Simulation summary

Task: estimate the HSE06 with spin–orbit coupling result for holes in the valence band of ordered Sn0.5Si0.5Se2 [P-42c, #112].
Answer: peak τ-scaled power factor σS²/τ at 300 K 15 ×10¹⁰ W/(m K² s), peak τ-scaled power factor σS²/τ at 600 K 24 ×10¹⁰ W/(m K² s) and peak τ-scaled power factor σS²/τ at 900 K 26 ×10¹⁰ W/(m K² s)

Q: What does r2SCAN with spin–orbit coupling give for holes in the valence band of SrCuBi intermetallic [P63/mmc, #194] (remark: The undoped crystal's own electrons and holes change the coefficient by 10 μV/K or more up to 10¹⁹ per cm³ at 300 K, up to 10²⁰ at 600 K and up to 10²⁰ at 900 K, and the second set's often at heavier doping and lower temperature too. Those values, of which some even have their sign reversed, hang on the overlap, and on giving electrons and holes the same relaxation time. r2SCAN can close a real gap)?
A: The peak τ-scaled power factor σS²/τ at 300 K is 1.2 ×10¹⁰ W/(m K² s), the peak τ-scaled power factor σS²/τ at 600 K is 4.7 ×10¹⁰ W/(m K² s) and the peak τ-scaled power factor σS²/τ at 900 K is 10 ×10¹⁰ W/(m K² s).

Task: estimate the HSE06 with spin–orbit coupling result for holes in α-Na2S2 [P-62m].
Answer: peak τ-scaled power factor σS²/τ at 300 K 11 ×10¹⁰ W/(m K² s), peak τ-scaled power factor σS²/τ at 600 K 32 ×10¹⁰ W/(m K² s) and peak τ-scaled power factor σS²/τ at 900 K 54 ×10¹⁰ W/(m K² s)

Task: estimate the r2SCAN with spin–orbit coupling result for holes in the valence band of Y2Se2S [Cmcm, #63] (remark: The undoped crystal's own electrons and holes change the coefficient by 10 μV/K or more up to 10¹⁸ per cm³ at 900 K, and the second set's often at heavier doping and lower temperature too. Those values hang on the gap, and on giving electrons and holes the same relaxation time. r2SCAN usually makes a gap too narrow. HSE06 gives these bands a gap of 1.27 eV).
Answer: peak τ-scaled power factor σS²/τ at 300 K 3.6 ×10¹⁰ W/(m K² s), peak τ-scaled power factor σS²/τ at 600 K 10 ×10¹⁰ W/(m K² s) and peak τ-scaled power factor σS²/τ at 900 K 18 ×10¹⁰ W/(m K² s)

Task: estimate the r2SCAN with spin–orbit coupling result for conduction-band electrons in Zr(SO4)2 [Pnma, #62].
Answer: peak τ-scaled power factor σS²/τ at 300 K 15 ×10¹⁰ W/(m K² s), peak τ-scaled power factor σS²/τ at 600 K 23 ×10¹⁰ W/(m K² s) and peak τ-scaled power factor σS²/τ at 900 K 26 ×10¹⁰ W/(m K² s)

Q: What does HSE06 with spin–orbit coupling give for conduction-band electrons in magnesium indium sulfide (MgIn2S4) [Fd-3m, #227]?
A: The peak τ-scaled power factor σS²/τ at 300 K is 8.1 ×10¹⁰ W/(m K² s), the peak τ-scaled power factor σS²/τ at 600 K is 24 ×10¹⁰ W/(m K² s) and the peak τ-scaled power factor σS²/τ at 900 K is 45 ×10¹⁰ W/(m K² s).

Task: estimate the r2SCAN with spin–orbit coupling result for electrons in BaSr2(AsO4)2 [R-3m].
Answer: peak τ-scaled power factor σS²/τ at 300 K 2.7 ×10¹⁰ W/(m K² s), peak τ-scaled power factor σS²/τ at 600 K 7.4 ×10¹⁰ W/(m K² s) and peak τ-scaled power factor σS²/τ at 900 K 13 ×10¹⁰ W/(m K² s)

Task: estimate the HSE06 with spin–orbit coupling result for holes in InAl3N4 [Cm].
Answer: peak τ-scaled power factor σS²/τ at 300 K 12 ×10¹⁰ W/(m K² s), peak τ-scaled power factor σS²/τ at 600 K 24 ×10¹⁰ W/(m K² s) and peak τ-scaled power factor σS²/τ at 900 K 40 ×10¹⁰ W/(m K² s)

Task: estimate the r2SCAN with spin–orbit coupling result for conduction-band electrons in strontium zinc arsenide (Sr2Zn2As3) [C2/m, #12] (remark: The undoped crystal's own electrons and holes change the coefficient by 10 μV/K or more up to 10¹⁹ per cm³ at 600 K and up to 10²⁰ at 900 K, and the second set's often at heavier doping and lower temperature too. Those values hang on the gap, and on giving electrons and holes the same relaxation time. r2SCAN usually makes a gap too narrow. HSE06 gives these bands a gap of 0.65 eV).
Answer: peak τ-scaled power factor σS²/τ at 300 K 6.9 ×10¹⁰ W/(m K² s), peak τ-scaled power factor σS²/τ at 600 K 14 ×10¹⁰ W/(m K² s) and peak τ-scaled power factor σS²/τ at 900 K 17 ×10¹⁰ W/(m K² s)

Task: estimate the HSE06 with spin–orbit coupling result for conduction-band electrons in strontium zirconium oxide (SrZrO3) [Imma, #74].
Answer: peak τ-scaled power factor σS²/τ at 300 K 8.4 ×10¹⁰ W/(m K² s), peak τ-scaled power factor σS²/τ at 600 K 31 ×10¹⁰ W/(m K² s) and peak τ-scaled power factor σS²/τ at 900 K 62 ×10¹⁰ W/(m K² s)

Q: What does r2SCAN with spin–orbit coupling give for conduction-band electrons in strontium gallium oxide (SrGa4O7) [C2/c, #15]?
A: The peak τ-scaled power factor σS²/τ at 300 K is 2.5 ×10¹⁰ W/(m K² s), the peak τ-scaled power factor σS²/τ at 600 K is 7.0 ×10¹⁰ W/(m K² s) and the peak τ-scaled power factor σS²/τ at 900 K is 13 ×10¹⁰ W/(m K² s).

Task: estimate the r2SCAN with spin–orbit coupling result for holes in the valence band of Ba6Te2Se3S [C2/m, #12].
Answer: peak τ-scaled power factor σS²/τ at 300 K 5.6 ×10¹⁰ W/(m K² s), peak τ-scaled power factor σS²/τ at 600 K 17 ×10¹⁰ W/(m K² s) and peak τ-scaled power factor σS²/τ at 900 K 26 ×10¹⁰ W/(m K² s)

Q: What does HSE06 with spin–orbit coupling give for electrons in HgAl2S4 [I-4]?
A: The (PF/τ)_max (600 K, abs(S) ≥ 100 μV/K) is 6.0 ×10¹⁰ W/(m K² s) and the (PF/τ)_max (900 K, abs(S) ≥ 100 μV/K) is 12 ×10¹⁰ W/(m K² s).

Q: What does r2SCAN with spin–orbit coupling give for conduction-band electrons in ordered Hf0.5Ti0.5S3 [Pm, #6] (remark: The undoped crystal's own electrons and holes change the coefficient by 10 μV/K or more up to 10¹⁹ per cm³ at 900 K, and the second set's often at heavier doping and lower temperature too. Those values hang on the gap, and on giving electrons and holes the same relaxation time. r2SCAN usually makes a gap too narrow. HSE06 gives these bands a gap of 1.46 eV)?
A: The peak τ-scaled power factor σS²/τ at 300 K is 8.2 ×10¹⁰ W/(m K² s), the peak τ-scaled power factor σS²/τ at 600 K is 17 ×10¹⁰ W/(m K² s) and the peak τ-scaled power factor σS²/τ at 900 K is 24 ×10¹⁰ W/(m K² s).

Task: estimate the HSE06 with spin–orbit coupling result for electrons in SrHf(BO3)2 [R-3].
Answer: peak τ-scaled power factor σS²/τ at 300 K 17 ×10¹⁰ W/(m K² s), peak τ-scaled power factor σS²/τ at 600 K 32 ×10¹⁰ W/(m K² s) and peak τ-scaled power factor σS²/τ at 900 K 35 ×10¹⁰ W/(m K² s)

Q: What does HSE06 with spin–orbit coupling give for conduction-band electrons in perovskite YGaO3?
A: The peak τ-scaled power factor σS²/τ at 300 K is 2.8 ×10¹⁰ W/(m K² s), the peak τ-scaled power factor σS²/τ at 600 K is 7.7 ×10¹⁰ W/(m K² s) and the peak τ-scaled power factor σS²/τ at 900 K is 14 ×10¹⁰ W/(m K² s).

Q: What does r2SCAN with spin–orbit coupling give for holes in the valence band of ordered Mg0.5Hg0.5Te [R3m, #160] (remark: The undoped crystal's own electrons and holes change the coefficient by 10 μV/K or more up to 10¹⁸ per cm³ at 600 K and up to 10¹⁹ at 900 K, and the second set's often at heavier doping and lower temperature too. Those values, of which some even have their sign reversed, hang on the gap, and on giving electrons and holes the same relaxation time. r2SCAN usually makes a gap too narrow. HSE06 gives these bands a gap of 0.74 eV)?
A: The (PF/τ)_max (300 K, abs(S) ≥ 100 μV/K) is 5.4 ×10¹⁰ W/(m K² s).

Q: What does r2SCAN with spin–orbit coupling give for electrons in tetradymite-type Bi2Te2Se [R-3m] (remark: The undoped crystal's own electrons and holes change the coefficient by 10 μV/K or more up to 10¹⁸ per cm³ at 300 K, up to 10¹⁹ at 600 K and up to 10²⁰ at 900 K, and the second set's often at heavier doping and lower temperature too. Those values hang on the gap, and on giving electrons and holes the same relaxation time. r2SCAN usually makes a gap too narrow. HSE06 gives these bands a gap of 0.27 eV)?
A: The (PF/τ)_max (300 K, abs(S) ≥ 100 μV/K) is 4.1 ×10¹⁰ W/(m K² s), the (PF/τ)_max (600 K, abs(S) ≥ 100 μV/K) is 10 ×10¹⁰ W/(m K² s) and the (PF/τ)_max (900 K, abs(S) ≥ 100 μV/K) is 18 ×10¹⁰ W/(m K² s).

Q: What does HSE06 with spin–orbit coupling give for conduction-band electrons in ordered Sn0.25Ge0.75S [Pm, #6]?
A: The (PF/τ)_max (600 K, abs(S) ≥ 100 μV/K) is 26 ×10¹⁰ W/(m K² s).

Q: What does r2SCAN with spin–orbit coupling give for holes in the valence band of potassium copper sulfide (KCuS) [Pnma, #62]?
A: The peak τ-scaled power factor σS²/τ at 300 K is 34 ×10¹⁰ W/(m K² s), the peak τ-scaled power factor σS²/τ at 600 K is 44 ×10¹⁰ W/(m K² s) and the peak τ-scaled power factor σS²/τ at 900 K is 50 ×10¹⁰ W/(m K² s).

Task: estimate the r2SCAN with spin–orbit coupling result for holes in the valence band of zinc titanium oxide (Zn3Ti2O7) [Cmc21, #36].
Answer: peak τ-scaled power factor σS²/τ at 300 K 12 ×10¹⁰ W/(m K² s), peak τ-scaled power factor σS²/τ at 600 K 23 ×10¹⁰ W/(m K² s) and peak τ-scaled power factor σS²/τ at 900 K 26 ×10¹⁰ W/(m K² s)

Q: What does r2SCAN with spin–orbit coupling give for electrons in Sr2Ca(BO3)2 [C2/m]?
A: The peak τ-scaled power factor σS²/τ at 300 K is 3.3 ×10¹⁰ W/(m K² s), the peak τ-scaled power factor σS²/τ at 600 K is 9.1 ×10¹⁰ W/(m K² s) and the peak τ-scaled power factor σS²/τ at 900 K is 16 ×10¹⁰ W/(m K² s).

Task: estimate the r2SCAN with spin–orbit coupling result for conduction-band electrons in AgCuCdGeSe4 [I-4, #82] (remark: The undoped crystal's own electrons and holes change the coefficient by 10 μV/K or more up to 10¹⁸ per cm³ at 600 K and up to 10¹⁹ at 900 K, and the second set's often at heavier doping and lower temperature too. Those values hang on the gap, and on giving electrons and holes the same relaxation time. r2SCAN usually makes a gap too narrow. HSE06 gives these bands a gap of 0.76 eV).
Answer: peak τ-scaled power factor σS²/τ at 300 K 0.68 ×10¹⁰ W/(m K² s), peak τ-scaled power factor σS²/τ at 600 K 3.3 ×10¹⁰ W/(m K² s) and peak τ-scaled power factor σS²/τ at 900 K 9.2 ×10¹⁰ W/(m K² s)

Task: estimate the r2SCAN with spin–orbit coupling result for conduction-band electrons in YBO2Se [Cmc21, #36].
Answer: peak τ-scaled power factor σS²/τ at 300 K 11 ×10¹⁰ W/(m K² s), peak τ-scaled power factor σS²/τ at 600 K 31 ×10¹⁰ W/(m K² s) and peak τ-scaled power factor σS²/τ at 900 K 51 ×10¹⁰ W/(m K² s)